## MnFe2Pt2Ni (P2/m, no. 10), substitutional Al on the Pt site (AlPt), sublattice concentration 1/16
DFT (PBEsol) results
substitution energy: -0.3 eV

## Ba4Ta2O9 (P63/m), In substituting for Ta, 1 in 4
r2SCAN meta-GGA results
substitution energy: 10.0 eV

## Ti10Al3Sb3 (P-62m, no. 189), substitutional As on the Sb site (AsSb), sublattice concentration 1/6
HSE06 hybrid DFT results
substitution energy: -1.0 eV

## Ta2Zn3Al3 (Pmmm, no. 47), substitutional Ag on the Zn site (AgZn) (next to 4 Al, 4 Ta and 4 Zn), sublattice concentration 1/12
rev-vdW-DF2 results
remark: doubtful: it includes the strain energy of another functional's geometry
substitution energy: 0.2 eV

## SnS2 (I-42d, no. 122), substitutional Sb on the Sn site (SbSn), sublattice concentration 1/10
HSE06 hybrid DFT results
remark: doubtful: it includes the strain energy of another functional's geometry
substitution energy: 1.7 eV

## CaAu2In (Fm-3m, no. 225), substitutional Cd on the Au site (CdAu), sublattice concentration 1/16
PET-OMAD-S (machine-learned potential) results
substitution energy: 0.5 eV

## Ti3NbAl2C2 (P3m1), Zr substituting for Nb, 1 in 4
DFT (PBEsol) results
substitution energy: 0.2 eV

## La2Pd3IrSn4 (C222, no. 21), substitutional In on the Pd site (InPd) (4-fold site), sublattice concentration 1/9
SevenNet-0 (machine-learned potential) results
substitution energy: 1.3 eV